r²SCAN ΔSCF on HSE06 geometries gives a C atom (bonded to 1 N at 1.57 Å and 3 Si at 1.93 to 1.96 Å; bonded to the added N; 1.3 Å into the 4H-SiC from the interface at the Si face (0001) of 4H-SiC) at a C dangling bond (backed by three C, a C on a Si site of the top layer) with N in place of the C (charge 0; 0.9 Å into the 4H-SiC from the interface at the Si face (0001) of 4H-SiC) in a stack of SiO2 on the polar faces of 4H-SiC (model 4) (remark: atoms' shifts narrowly missed their lab check; one small model of the interface) a C 1s binding energy minus its average over interior sites of the 4H-SiC without the defect of 1.35 eV.

LDA gives t-ZrO2:Al (P42/nmc) with 6.25% Al on the cation sublattice and 1.56% charge-compensating V_O on the O sublattice (in-plane lattice fixed to the polar phase's (001) plane at +1% biaxial strain, most stable orientation of this phase, one Zr30Al2O63 special quasirandom structure) (remark: the same calculation in r2SCAN+rVV10 missed its lab check; the tetragonal cell is distorted, and is tetragonal only on average) an energy relative to the polar o-phase (Pca2_1) film of -2.7 meV per formula unit.

r²SCAN with HSE06 band edges + a hydrogenic model with r²SCAN's band mass predicts that Sb on Ti's site in cubic SrTiO3 in Pm-3m (in the growth that favours it most, with chemical potentials relative to the elements of -0.52 eV for Sb and -6.19 eV for Ti) (remark: not checked against measurements) has an E_form at the VBM (q = 0) of 0.85 eV.

r²SCAN+rVV10 gives WF6 adsorbed on Cu2O(100) with 5.6 bridging OH/nm² (model of native copper oxide) (simulation cell cross-section 1.43 nm²) (remark: not checked against measurements) an energy change on adsorption of the intact molecule (negative if bound) of -0.84 eV.

ωB97M-V//ωB97X-D3(BJ) gives gaseous SiMe3(OCH2CF3) (name: trimethyl(2,2,2-trifluoroethoxy)silane) (remark: not checked against measurements) a vertical ionization energy of 10.17 eV and an adiabatic ionization energy (AIE) of 9.41 eV.

r²SCAN-D4/SMD//B3LYP-D4 predicts that the aqueous cleavage of the Si-O bond of Si(OH)2F-OSi(OH)3 (a cluster model of SiO2) by HF2⁻ with NH4⁺ (3 further explicit waters, etchant at 1 mol/L, its parts already together, associative path) (remark: this method missed its lab check; in ωB97M-V/SMD it lies below a neighboring minimum, so is no barrier from that side) has a Gibbs free energy of TS2 (2 H transfers) relative to the separated reactants at 25 °C of 25.5 kJ/mol.

PBEsol on HSE06 geometries gives Al on Sn's site next to a vacancy of O in rutile SnO2 in P42/mnm (charge +2, spin 1/2, about Cs symmetry, nucleus: Sn with 6 O at 2.04 to 2.13 Å, 4.61 Å from the atom with the most spin, mean of 2 alike) a Voronoi atomic spin population ρ of 0.000 electrons.

LAK on r²SCAN geometries predicts that an O atom (bonded to 3 In and 1 Ga; 3.75 Å from the defect) at interstitial H (charge +1; as a hydroxyl; nearest metals In at 2.6 Å, In at 2.6 Å, In at 3.0 Å, In at 3.1 Å and In at 3.2 Å) in amorphous phase of In-Ga-Zn-O with 10:1:1 cation stoichiometry (remark: such values missed their lab check; a learned potential made the glass; includes a lasting rearrangement of the glass) has a C_Q (e²qQ/h) of ¹⁷O of 1.58 MHz.